Computed values

Formula, Symmetry, Case, Method, Remark, Result
tetragonal Cs2FNbO3, I4mm, -, LAK, -, m_h* (harmonic average over directions) 1.737 m0
trigonal Al5CuIrMo, P3m1, -, PET-OMat-S (machine-learned potential), -, average volume per atom 15.4 A^3/atom
orthorhombic AlHfPd6, Cmmm, Cmmm ordered phase, PET-MAD-S 1.6 (machine-learned potential), -, Hill shear modulus 70.29 GPa; VRH Young's modulus 183.5 GPa; maximum zone-centre phonon frequency ω_max of the modelled cell 228.4 cm⁻¹; ΔE vs. P4/mmm order 12.30 meV/atom; Poisson's ratio (Hill) 0.305; polycrystalline longitudinal elastic wave velocity v_l 4.661 km s⁻¹
Sc2S2Se, Immm, +4.5% shear strain between [001] and [100], SCAN+rVV10, doubtful, effective mass of electrons 0.47 m0
tetragonal CoFe4NiPd2, I4/mmm, -, DFT (LDA), -, density of states within about 0.2 eV of the Fermi energy 0.922 states/eV per atom; spin polarization ratio near the Fermi energy -29.04 %; Hill shear modulus 94.94 GPa; VRH Young's modulus 247.9 GPa; elastic constant C11 384.1 GPa; elastic constant C12 67.24 GPa
tetragonal AuBr2Cs, P4/nmm, -, DFT-PBEsol, without LO-TO splitting, highest phonon wavenumber at q = 0 (without LO–TO splitting) 171 cm⁻¹
monoclinic Ge2HfN8Si3, Cc, -, PET-MAD-S 1.6 (machine-learned potential), -, lowest zone-centre optic mode frequency (negative when imaginary) 91.23 cm⁻¹
CaRhN, P42/mmc, -, DFT-PBEsol, -, density of states within about 0.2 eV of the Fermi energy 0.461 states/eV per atom
hexagonal SnTiZn, P63/mmc, -, DFT (r2SCAN), -, density 7.181 g cm⁻³; average nearest-neighbour interatomic distance 2.746 Å; a-axis lattice constant 4.614 Å; unit-cell parameter c 5.820 Å; mean bond length between the Sn site and its 3 nearest neighbours 2.664 Å
In4Sn4Bi3Sb, P-43m, at 1 GPa, DFT (r2SCAN), doubtful, density of states within about 0.4 eV of the Fermi energy 0.315 states/eV per atom
MnCo2Pt9, P4/mmm, -, PET-OMat-S (machine-learned potential), -, Hill shear modulus 76.72 GPa; VRH Young's modulus 204.8 GPa; elastic constant C11 276.1 GPa; elastic constant C12 173.7 GPa; elastic constant C13 170.5 GPa; elastic constant C33 275.6 GPa
TaW8, I4/mmm, -, EAM (force field), -, elastic constant C44 150.7 GPa; Poisson's ratio (Hill) 0.288; polycrystalline longitudinal elastic wave velocity v_l 5.060 km s⁻¹; polycrystalline transverse sound velocity 2.763 km s⁻¹; Θ_D (elastic) 363.8 K